Simulation summary

Task: estimate the HSE06 on r2SCAN geometries result for a Ga atom (bonded to 4 O; 3.75 Å from the defect) at interstitial H (charge +1; as a hydroxyl; nearest metals Ga at 2.4 Å, In at 2.6 Å, In at 2.6 Å, In at 2.9 Å and In at 3.2 Å) in amorphous In-Ga oxide (In:Ga = 1:1) (remark: such values missed their lab check; a learned potential made the glass).
Answer: NQCC C_Q for Ga-71 18.7 MHz

Q: What does GGA-PBEsol give for polar orthorhombic ZrO2 (space group Pca2_1) with compensating V_O on 3.12% of O sites and Y on 12.5% of cation sites, the dopants filling adjacent cation planes normal to the b axis in turn (fully relaxed (zero stress), Zr28Y4O62 supercell, single ferroelectric domain, Voigt axes 1 ∥ long lattice vector and 3 ∥ P counted from fluorite) (remark: not checked against measurements; the polar phase is strongly distorted; functionals disagree widely)?
A: The piezoelectric charge coefficient (d33) is -0.2 pm/V and the thin-film piezoelectric coefficient d33,f along c, substrate-clamped is -0.84 pm/V.

Task: estimate the r²SCAN result for P42/nmc-phase ZrO2 whose cation sites are 3.12% Ba and whose O sites are 1.56% vacant, the vacancies compensating the dopant (epitaxially strained to the (001) plane of the polar phase at -3% biaxial strain, in its own lowest-energy orientation, single Zr31BaO63 SQS) (remark: the same calculation in r2SCAN+rVV10 missed its lab check).
Answer: energy relative to the polar orthorhombic Pca2_1 film 7.8 meV per formula unit

Q: What does ωB97M-V//ωB97X-D3(BJ) give for the gas-phase ion-pair formation e⁻ + SnBr2I → SnBr2⁺ + I⁻ + e⁻ (remark: not checked against measurements)?
A: The thermodynamic threshold (T = 0 K) is 7.35 eV.